Simulation summary

| Formula | Space group | Method | Mean atomic volume [Å³/atom] |
|---|---|---|---|
| monoclinic SrLu₂F₈ | C2/m | PET-MAD-S 1.6 (machine-learned potential) | 12.7 |
| tetragonal Ca₃PbCu₄As₄F₄ | I4mm | GGA-PBEsol | 16.6 |